[optB88-vdW] C3F5AuClN [P21/m, #11] (remark: doubtful): mean electron mass = 2.31 electron masses
[PBEsol] K3TaSeTe3 [R3m, #160], uniaxial [0001] strain of -0.5%: hole mass (harmonic mean over directions) = 0.644 m_e, energy relative to the unstrained cell = 0.065 meV/atom, uniaxial stress, positive in tension = -0.105 GPa
[PBEsol] Pd5S [C2/m, #12]: lattice constant a = 8.933 Å, lattice constant b = 4.242 Å, lattice constant c = 5.366 Å, density = 10.82 g/cm³, mean distance to the nearest neighbour = 2.432 Å, β of the conventional cell = 121.7 °
[HSE06] Cr5Al2CN2 [R-3m], on the lattice of Ti5Al2CN2: calculated band gap = 0.00 eV
[WC] NbRu5Ge4 [P4/mmm, #123]: density of states within about 0.2 eV of the Fermi level = 0.445 states/eV per atom
[rigid-ion Morse (force field)] Ba2GeO4 (barium orthogermanate) [Ama2, #40]: lowest optical phonon at the zone centre (negative if imaginary) = 19.53 cm⁻¹
[vdW-DF-C09] ordered K0.5Li1.5S [R-3m, #166]: calculated band gap = 3.52 eV
[r2SCAN] MgAg2TeSe4 [Imma], +1% biaxial strain in the (010) plane, other dimensions held: energy relative to the unstrained cell = 1.826 meV/atom, mean in-plane stress, positive in tension = 1.329 GPa
[PET-MAD-S 1.6 (machine-learned potential)] MgZrN2 [P3m1, #156]: volume = 12.7 Å³ per atom
[HSE06] Cr7Sn [Pm-3]: density of states within about 0.2 eV of the Fermi level = 0.683 states/eV per atom
[r2SCAN] Ni2AuIn4 [R-3m, #166]: volume = 19.7 Å³ per atom
[rev-vdW-DF2] MnPdSeS3 [Cm, #8], at the lattice parameters of MnNiSeS3: mean distance to the nearest neighbour = 2.325 Å, mean distance from the Pd site to its 6 nearest neighbours = 2.404 Å
[r2SCAN+D3(BJ)] ordered Hf0.25Ti0.75S2 [R-3m, #166]: energy of formation = -1.63 eV per atom
[PBEsol] BeCdSe2 [I-42d]: volume = 21.7 Å³ per atom
[r2SCAN] Sc8Fe3RuPd4 [I4/mmm, #139], pressurized to 3 GPa: density of states within about 0.4 eV of the Fermi level = 0.312 states/eV per atom
[MACE-MPA-0 (machine-learned potential)] Mn3Co3Ni [I4mm, #107] (remark: not the ground state): lowest optical phonon at the zone centre (negative if imaginary) = 81.20 cm⁻¹
[r2SCAN] YGe [P63/mmc, #194], NiAs-type starting geometry: density = 5.170 g/cm³, mean distance to the nearest neighbour = 2.987 Å, lattice constant a = 3.922 Å, lattice constant c = 7.790 Å, shortest distance from Y to another atom = 2.987 Å
[HSE06] ordered Cs2PdTe1.5Se0.5 [Cmc21, #36], Cm chemical order, 50% hetero-pairs: energy of formation = -0.99 eV per atom
[LDA] TiTaSi [I4/mmm, #139]: calculated band gap = 0.00 eV
[PBEsol] UFeAs2 [P4/nmm, #129], uniaxial [100] strain of +2%: density of states within about 0.2 eV of the Fermi level = 1.480 states/eV per atom, spin polarisation near the Fermi level = 19.64 %, energy relative to the unstrained cell = 3.336 meV/atom, uniaxial stress, positive in tension = 3.238 GPa
[SOGGA] KBaBi [F-43m, #216] (remark: doubtful): static permittivity = 10.3
[GLLB-SC] ordered CaSn0.5Si0.5P2 [I-4, #82], at the lattice parameters of Cd2SnSiP4: calculated band gap = 2.97 eV
[Stillinger-Weber (force field)] ordered Hg0.25Zn0.75S0.25Se0.75 [Cm, #8]: bulk modulus = 69 GPa
[EAM (force field)] FeAu5 [C2/m, #12] (remark: without LO-TO splitting): top optical phonon = 181 cm⁻¹
[PBEsol] Ca2CrVO6 [C2/m, #12]: energy of formation = -2.65 eV per atom
[HSE06] LiAlSiGeO6 [P2], +1% biaxial strain in the (010) plane, other dimensions held: mean electron mass = 0.51 electron masses
[PBEsol] CuAg7 [Fm-3m]: lowest optical phonon at the zone centre (negative if imaginary) = 59.66 cm⁻¹
[PBEsol] Nb2Mn3Au [P63/mmc, #194]: density of states within about 0.4 eV of the Fermi level = 1.010 states/eV per atom, shear modulus (Hill average) = 105.1 GPa, Young's modulus (Hill average) = 276.2 GPa, elastic constant C11 = 400.5 GPa, elastic constant C12 = 162.9 GPa, elastic constant C13 = 177.4 GPa
[r2SCAN] Ta5W2 [C2/m, #12], -1.5% (001) biaxial strain, out-of-plane dimension fixed: calculated band gap = 0.00 eV
[optB88-vdW] NiAg [Pmma], no spin: density of states within about 0.4 eV of the Fermi level = 1.653 states/eV per atom
[r2SCAN] HgGaTe2 [I4/mcm, #140]: density = 7.444 g/cm³, mean distance to the nearest neighbour = 2.841 Å, lattice constant a = 8.291 Å, lattice constant c = 6.822 Å, mean distance from the Hg site to its 10 nearest neighbours = 3.489 Å [experiment: HgGaTe2 (tetragonal): density 7.3 g/cm³]
[MACE-MPA-0 (machine-learned potential)] Co4Pd3Cu [Immm]: energy of formation = 0.02 eV per atom